Simulation summary

| compound | symmetry | functional | cell volume per atom [Å³ per atom] |
|---|---|---|---|
| CoAl2 | Fm-3m | DFT (LDA) | 14.3 |